Computed values

Calculations on the gas-phase dissociative ionization e⁻ + Rh(EtCp)2 → Rh(EtCp)⁺ + EtCp + 2 e⁻ with ωB97M-V//ωB97X-D3(BJ) (remark: not checked against measurements) yield a thermochemical onset at 0 K of 10.06 eV.